r2SCAN run on SnNbTa(001) surface (P4/nmm, tetragonal) finished: r2SCAN energy change on adsorption of H₂O without dissociation = -0.14 eV
r2SCAN run on CrFe2Co4Pt9 (P4/mmm), (114) surface finished: r2SCAN energy change on adsorption of H₂O without dissociation = -0.91 eV
r2SCAN run on MgIr3Ge2 (Pnma), (001) surface finished: r2SCAN energy change on adsorption of H₂O without dissociation = -0.86 eV
r2SCAN run on Tl₂Pd₁₃(001) surface (Fmmm, orthorhombic) finished: r2SCAN energy change on adsorption of H₂O without dissociation = -0.40 eV
r2SCAN run on Ga₉Ge₂SiBiAs₅(100) surface (Cm, monoclinic) finished: r2SCAN energy change on adsorption of H₂O without dissociation = -0.67 eV
r2SCAN run on Au₂Os₂Hf₃(001) surface (I4/mmm, tetragonal) finished: r2SCAN energy change on adsorption of H₂O without dissociation = -0.21 eV
r2SCAN run on IrMgGe(101) surface (Pnma, orthorhombic) finished: r2SCAN energy change on adsorption of H₂O without dissociation = -1.13 eV
r2SCAN run on Ir₂Rh₂Si₃As(100) surface (Pc, monoclinic) finished: r2SCAN energy change on adsorption of H₂O without dissociation = -0.70 eV
r2SCAN run on Ni₈N(001) surface (Pmma, orthorhombic) finished: r2SCAN energy change on adsorption of H₂O without dissociation = -0.20 eV
r2SCAN run on HgVTaC(0001) surface (P-3m1, trigonal) finished: r2SCAN energy change on adsorption of H₂O without dissociation = -0.20 eV
r2SCAN run on Ir3O6(O2) (P21/c), (100) surface finished: r2SCAN energy change on adsorption of H₂O without dissociation = -0.25 eV
r2SCAN run on ThBi₂₆Se₁₉S₃(0001) surface (R3, rhombohedral) finished: r2SCAN energy change on adsorption of H₂O without dissociation = -0.66 eV
r2SCAN run on Cu₃₁NiGe₄(001) surface (Pm, monoclinic) finished: r2SCAN energy change on adsorption of H₂O without dissociation = -0.59 eV
r2SCAN run on Co10Ge3Si7 (P21), (100) surface finished: r2SCAN energy change on adsorption of H₂O without dissociation = -0.63 eV
r2SCAN run on Sn₃Zr₉C₈(0001) surface (R-3m, rhombohedral) finished: r2SCAN energy change on adsorption of H₂O without dissociation = -0.27 eV
r2SCAN run on Sn₃Pt₁₀Co₂Ca(114) surface (P4/mmm, tetragonal) finished: r2SCAN energy change on adsorption of H₂O without dissociation = -0.83 eV
r2SCAN run on Ga₄Cu₃Se₈(102) surface (P-4, tetragonal) finished: r2SCAN energy change on adsorption of H₂O without dissociation = -1.00 eV
r2SCAN run on Nb₅Te(010) surface (Cmmm, orthorhombic) finished: r2SCAN energy change on adsorption of H₂O without dissociation = -0.69 eV
r2SCAN run on TlPd₃MgSb(0001) surface (P3m1, trigonal) finished: r2SCAN energy change on adsorption of H₂O without dissociation = -0.21 eV
r2SCAN run on NiPt (R-3m), (01-12) surface finished: r2SCAN energy change on adsorption of H₂O without dissociation = -0.56 eV
r2SCAN run on Pt₅₆Ni₇Ca(111) surface (Fm-3m, cubic) finished: r2SCAN energy change on adsorption of H₂O without dissociation = -0.90 eV
r2SCAN run on Ti₆Au₃N₄(0001) surface (P3m1, trigonal) finished: r2SCAN energy change on adsorption of H₂O without dissociation = -0.24 eV
r2SCAN run on Zn₃Pt₁₂Ca(111) surface (Im-3m, cubic) finished: r2SCAN energy change on adsorption of H₂O without dissociation = -0.84 eV
r2SCAN run on AuPd₅Ac₂(112) surface (P4/mmm, tetragonal) finished: r2SCAN energy change on adsorption of H₂O without dissociation = -0.96 eV
r2SCAN run on AuPdW₄Ta₂(001) surface (Pmma, orthorhombic) finished: r2SCAN energy change on adsorption of H₂O without dissociation = -0.41 eV
r2SCAN run on AlZn₃CuPt₉Ni₂(101) surface (P4/mmm, tetragonal) finished: r2SCAN energy change on adsorption of H₂O without dissociation = -0.70 eV
r2SCAN run on Th₃As₅S(001) surface (Pmmn, orthorhombic) finished: r2SCAN energy change on adsorption of H₂O without dissociation = -0.87 eV
r2SCAN run on Hg₆Zr₁₃N₈(0001) surface (P-3m1, trigonal) finished: r2SCAN energy change on adsorption of H₂O without dissociation = -0.26 eV
r2SCAN run on Au₂NbTi₂B₄(001) surface (P2₁/m, monoclinic) finished: r2SCAN energy change on adsorption of H₂O without dissociation = -0.29 eV
r2SCAN run on Ca3Si8H (R-3m), (0001) surface finished: r2SCAN energy change on adsorption of H₂O without dissociation = -0.55 eV
r2SCAN run on RuSn₂SrBa₃O₁₀(010) surface (Cmmm, orthorhombic) finished: r2SCAN energy change on adsorption of H₂O without dissociation = -1.03 eV
r2SCAN run on BiAgNb₆(001) surface (P4/nmm, tetragonal) finished: r2SCAN energy change on adsorption of H₂O without dissociation = -0.11 eV